DFT results

Compound & System & Method & Remark & Result \\
\hline
interstitial N at the Σ7 (321)[-111] symmetric tilt grain boundary in CsCl-type RuAl & number of solute atoms per unit GB area = 3.0 nm⁻² & r2SCAN & - & shortest N-Al distance 1.99 Å; shortest N-Ru distance 2.00 Å; Bader charge of the N solute -1.58 e; expansion normal to the boundary, relative to the clean one 0.21 Å \\
interstitial N at the Σ7 (321)[-111] symmetric tilt grain boundary in CsCl-type NiAl & number of solute atoms per unit GB area = 3.26 nm⁻² & r2SCAN & - & shortest N-Al distance 1.92 Å; shortest N-Ni distance 2.01 Å; Bader charge of the N solute -2.30 e; expansion normal to the boundary, relative to the clean one 0.14 Å \\
N at the asymmetric 31° grain boundary (-5 -3 4)/(-3 2 1) in θ-CuAl2 & most stable arrangement found, 3.63 solute atoms per nm² & r2SCAN & the solute changed the boundary's structure & shortest N-Al distance 1.82 Å; mean Voronoi volume of the N solute atoms 10.6 Å³ \\